Simulation summary

* isolated neutral S–Pt diatomic system, lowest-energy state found, classical scattering from the repulsive branch, as a function of c.m. collision energy: scalar-relativistic ωB97M-V (remark: not checked against measurements) momentum transfer cross-section σmt at a collision energy of 100 eV 3.97 Å², momentum transfer cross-section σmt at a collision energy of 300 eV 2.56 Å², momentum transfer cross-section σmt at a collision energy of 1000 eV 1.39 Å², momentum transfer cross-section σmt at a collision energy of 3000 eV 0.712 Å²
* Sr4Ti3O10 (space group Cmce): r2SCAN+rVV10 with PBEsol's Born charges and ε∞ (remark: this method missed its lab check; functionals disagree over twofold along one direction; the soft mode is very sensitive to the pseudopotentials; its symmetry isn't settled) static relative permittivity (at 0 K) 185.0
* the reaction Ru(CO)2* → Ru(CO)* + CO* on Ru(10-15): harmonic transition-state theory on rev-vdW-DF2 (remark: this method missed its lab check on barriers) log10 of the forward rate constant in s⁻¹ at 200 °C 11.8, log10 of the forward rate constant in s⁻¹ at 300 °C 12.0, log10 of the forward rate constant in s⁻¹ at 400 °C 12.0, log10(k_rev/s⁻¹) at 300 °C, per site at unit coverages 10.7
* the reaction 13/15 Al3Ta(s) + TaCl5(g) → 5/3 AlCl3(s) + 14/15 Ta2Al(s): r2SCAN+rVV10//rev-vdW-DF2 (remark: this method missed its lab check, putting depositions too far uphill) reaction energy from total electronic energies -2.96 eV, free energy change of the reaction at 200 °C, 1 bar of each gas -1.84 eV, free energy change of the reaction at 300 °C, 1 bar of each gas -1.63 eV, free energy change of the reaction at 400 °C, 1 bar of each gas -1.41 eV
* amorphous InGaZnO4 (cooled at 3 K/ps), In atom (bonded to 6 O; 3.94 Å from the defect) at an O vacancy holding one H (charge +1; as H on metal; the missing O was bonded to 1 Ga and 2 Zn; nearest metals Ga at 1.5 Å, Zn at 2.0 Å, Zn at 2.6 Å, Ga at 2.9 Å and Ga at 2.9 Å): LAK on r2SCAN geometries (remark: such values missed their lab check, which had only other elements; a learned potential made the glass; includes a lasting rearrangement of the glass) ¹¹⁵In quadrupolar coupling constant C_Q -252 MHz
* CuAu-type In0.5Ga0.5As, Hf in an interstitial position, atomically ordered alloy, minimum-energy site along the migration pathway: r²SCAN (remark: a rival form or path lies close; not checked against measurements) relaxation volume for q = +2, EF at the VBM 35.2 Å³, relaxation volume for q = +2, EF at the CBM 65.9 Å³
* orthorhombic (Pca2_1) Hf0.5Zr0.5O2(001) ferroelectric capacitor with Ir(110) electrodes at zero bias, 8 cation planes thick, ordered alloy, fcc Ir strained to fit the film, abrupt single-domain model, polarization counted from cubic fluorite, polarized from bottom to top, with one O moved from the film's outermost layer into the electrode at the bottom interface, one per 79 Å², neutral cell: r2SCAN+rVV10 (remark: not checked against measurements; an unfinished lab check has two electrodes in the wrong order) film-to-electrode O transfer energy ΔE 4.74 eV
* amorphous indium-zinc oxide (1:1 In:Zn), O atom (bonded to 2 In and 2 Zn at 1.94 to 2.14 Å), quenched, defect-free, sample ID 1: HSE06 on r2SCAN geometries (remark: such values missed their lab check; a learned potential made the glass) oxygen-17 quadrupolar coupling C_Q 2.95 MHz
* an isolated pair of neutral C and Fe atoms, lowest electronic state found, head-on collision, by centre-of-mass energy: scalar-relativistic ωB97M-V (remark: not checked against measurements) distance of closest approach at 1000 eV 0.3351 Å, distance of closest approach at 3000 eV 0.2076 Å
* amorphous oxide with a metal composition of In:Ga:Zn = 4:2:3, O atom (bonded to 3 Ga and 1 Zn; 4.00 Å from the defect) at interstitial H (charge -1; as a hydroxyl; nearest metals Zn at 2.7 Å, Ga at 2.7 Å, Zn at 2.7 Å, In at 2.8 Å and In at 3.0 Å): r²SCAN (remark: such values missed their lab check; a learned potential made the glass; metals trap two of the electrons, and in HSE06 such forms are almost never as stable as charge +1; includes a lasting rearrangement of the glass) oxygen-17 quadrupolar coupling C_Q 2.43 MHz, ηQ 0.72
* polar orthorhombic Pca2₁ HfO2 with La on an Hf site paired with a vacant O site at the 180° domain wall on (100), wall: tetragonal pattern retained and polar layers in register, charge: +1, defect positions: (0.5, 0, 0.5) and (0.25, -0.25, 0.25) in nonpolar parent cell, site: O (CN 3), wall area per complex: 51 Å²: PBEsol on r2SCAN+rVV10 geometries (remark: not checked against measurements; the defect changes its form as the wall passes; uncorrected for its images' field, which can attract the wall) abs(E_domain 1 − E_domain 2) of the defect 0.790 eV
* interfacial Ge dangling bond (Si₂Ge back-bonds) at SiO2 on unstrained Si0.5Ge0.5(001), 0.9 Å into the Si0.5Ge0.5 from interface 1, total charge 0, reaction: Ge• + H2O → Ge-OH + H: HSE06 + transition-state theory with a kT/h prefactor (remark: one path at one site in one model; the released atom ends up bonded, not free; the products have a lower arrangement; not checked against measurements) log10 of the backward rate constant in s⁻¹, including ZPE correction, at 125 °C 8.6, log10 of the backward rate constant in s⁻¹, including ZPE correction, at 400 °C 10.6
* one excess Sr atom in organosilicate low-k dielectric (SiCOH) with 1/4 of bridges as CH2, averaged over cells with only the lowest-energy site of each counted: HSE06 on r2SCAN geometries (remark: not checked against measurements; the glass is a bond-switching model) trap level Et − Ev (+2/0) 3.96 eV
* amorphous SiO2 with 4.1 Si-CH3 groups/nm², surface Si atom (bonded to 4 O; 2.1 Å below the surface's top heavy atom; one of 2 alike): PBEsol ΔSCF on r2SCAN+rVV10 geometries (remark: its lab check passed, but had no case like this; one small patch, and a learned potential made the glass) Si 2p3/2 photoelectron peak position on a vacuum-referenced binding-energy scale calibrated with one experimental line 107.85 eV, ΔBE(Si 2p3/2) vs. the substrate peak 0.01 eV
* gas-phase reaction SiCpF3 → SiCpF2 + F: PBE0-D3(BJ) reactant Si-F distance to the leaving group 1.579 Å, total Wiberg-Mayer bond index to the leaving ligand 0.68, relaxed force constant of the bond that breaks 565 N/m, Bader charge of the leaving ligand in the reactant -0.85 e, De (frozen fragment geometries) 664 kJ/mol
* NaCl-type ZnO with Sr substituting 4.17% of the cations, fully relaxed Zn46Sr2O48 supercell, one special quasi-random structure: LDA (remark: the same calculation in r2SCAN+rVV10 missed its lab check) E − Ewz 215.4 meV per formula unit
* SiH(NMe2)3 adsorbed on bare Ti(0001), adsorbed without dissociation, 0.84/nm²: r2SCAN+rVV10 (remark: the slab's magnetism is unchecked; the slab's magnetism is probably much exaggerated; at best metastable, as a reacted form is lower in r2SCAN+rVV10) change in work function on adsorption (ΔΦ) -1.41 eV, adsorbate spin magnetic moment from Hirshfeld partitioning (absolute value) 0.85 μ_B
* rutile TiO2, (001) film strained 25% of the way to the lattice of MoO2, space group I212121, the ideal rutile cell's axes a ≤ b, single domain at 0 K and fixed strain: r2SCAN+rVV10 with PBEsol's Born charges and ε∞ (remark: this method missed its lab check; its symmetry isn't settled; undoped rutile TiO2 comes out much too soft) relative permittivity normal to the film between −1 and +1 MV/cm 390, electric-field-induced polarisation normal to the film plane at 1 MV/cm 34.41 μC/cm², dielectric energy storage density under a field of 1 MV/cm perpendicular to the film 16.24 J/cm³
* dissociation of adsorbed SiH2OH into adsorbed SiHOH and H on Mo(321): RPBE//rev-vdW-DF2 (remark: not checked against measurements) reaction energy for separately adsorbed reactants and products -0.45 eV
* the gas-phase reaction AlH2F → AlF + H2: CCSD(T)//ωB97M-V (remark: the same calculation in ωB97M-V missed its lab check on main-group barriers) single-step activation enthalpy at 298 K 336.1 kJ/mol
* H-terminated Si(001)-(2×1) under −1.5% in-plane strain, reaction Ge2H6(g) + H* → GeH3* + GeH4(g) (exchange with a surface group; the molecule's Ge atom gives one of its own H atoms to the leaving group, and takes the surface's) at a surface Si atom, 2.29 nm² supercell: transition-state theory on HSE06-D3(BJ)//r2SCAN+rVV10 (remark: not checked against measurements) log10 of the gas-surface reaction rate in s⁻¹ per free site at a reactant gas pressure of 1 Torr and 400 °C -7.6, log10 of the gas-surface reaction rate in s⁻¹ per free site at a reactant gas pressure of 1 Torr and 600 °C -5.2, log10 of the gas-surface reaction rate in s⁻¹ per free site at a reactant gas pressure of 1 Torr and 800 °C -3.6, log10 of the gas-surface reaction rate in s⁻¹ per free site at a reactant gas pressure of 1 Torr and 1000 °C -2.5, log10 of the rate constant in s⁻¹ from the adsorbed state at 400 °C -0.1, log10 of the rate constant in s⁻¹ from the adsorbed state at 600 °C 3.0
* monoclinic HfO2(001) film on an amorphous SiO2 substrate, O atom (bonded to 1 O at 1.44 Å, 1 Si at 1.76 Å and 1 Hf at 2.22 Å; 4.1 Å from the defect's centre; 0.5 Å into the monoclinic HfO2 from the interface) at an O vacancy with 2 La in place of 2 Hf beside it (charge +2; 1.0 Å into the monoclinic HfO2 from the interface) in a stack: HSE06 (remark: one small model of the interface) ground-state O partial charge from intrinsic atomic orbitals -0.43 e
* amorphous oxide with a metal composition of In:Ga:Zn = 3:1:2, O atom (bonded to 2 In and 1 Zn; 3.80 Å from the defect) at an O vacancy holding one H (charge +1; as H on metal; the missing O was bonded to 3 In and 1 Zn; nearest metals Zn at 1.7 Å, In at 2.2 Å, In at 2.5 Å, In at 2.6 Å and In at 3.4 Å): LAK on r2SCAN geometries (remark: such values missed their lab check; a learned potential made the glass; includes a lasting rearrangement of the glass) oxygen-17 quadrupolar coupling C_Q 5.07 MHz
* gaseous AsMe2(iPr)⁺, doublet, cation of: isopropyldimethylarsine: ωB97X-D3(BJ) Hirshfeld atomic charge of As 0.51 e, Hirshfeld charge on each CH3 ligand 0.14 e, total Hirshfeld charge of the CH(CH₃)₂ moiety 0.22 e, Hirshfeld spin population on the As atom 0.71, sum of Hirshfeld atomic spin populations within each CH3 ligand 0.09, Hirshfeld spin population on the isopropyl ligand 0.11
* gas-phase reaction GaCp3 + H2O → GaCp2(OH) + CpH: transition-state theory on r2SCAN-D4//PBE0-D3(BJ) (remark: not checked against measurements; the barrier from the reactants' complex may be much higher) log10 of the rate per molecule in s⁻¹ at a co-reactant partial pressure of 100 Pa and 200 °C 1.9, log10 of the rate per molecule in s⁻¹ at a co-reactant partial pressure of 100 Pa and 300 °C 1.9, log10 of the rate per molecule in s⁻¹ at a co-reactant partial pressure of 100 Pa and 400 °C 1.9
* amorphous In-Ga-Zn oxide (In:Ga:Zn = 2:1:2), In atom (neighbours O at 2.10, 2.11, 2.12, 2.16 and 2.32 Å; nearest metal Zn at 3.07 Å), defect-free, quenched sample 1: r²SCAN (remark: not checked against measurements; a learned potential made the glass) initial-state In 1s binding energy relative to the average for indium in the defect-free film -0.18 eV
* gaseous Rh(SiH3)2(acac), acac: acetylacetonate: ωB97X-D3(BJ) (remark: a species has a lower, rearranged form) magnitude of the dipole moment 2.16 D
* monolayer MoS2, after adsorbing 1.4 F per nm², 1.40 nm² cell: r2SCAN+rVV10 mean QTAIM (Bader) atomic charge of added F bonded to 1 S -0.62 e, average F–S distance for added F with 1 bonded S neighbours 1.699 Å
* P42/nmc tetragonal ZrO2 containing 6.25% scandium and 6.25% tantalum on the metal sites, fully relaxed Zr28Sc2Ta2O64 supercell, one special quasi-random structure: r2SCAN+rVV10 volume per cation site 33.44 Å³
* dissociation of adsorbed SiI3CH2CHCH2 into adsorbed SiI2CH2CHCH2 and an adsorbed I atom on Si-terminated MnP-type RhSi(011) (axes b < a < c): r2SCAN+rVV10//rev-vdW-DF2 (remark: not checked against measurements) reaction energy for separately adsorbed reactants and products -1.66 eV
* β-silicon nitride, complex formed by substitutional Ge on the Si site and substitutional C on the Si site, charge 0, Cs symmetry, local vibrational mode: the 3rd highest of 4, in a phonon gap: r²SCAN (remark: may lie within the host's longitudinal optical band) tilt of the defect C atom's oscillation direction away from the c-axis 27 degrees
* elementary step SiF3N(CH3)2* + * → N(CH3)2* + SiF3* on Si-terminated TaSi2(10-12): RPBE//rev-vdW-DF2 transition-state energy referenced to the vapour-phase reactant 0.92 eV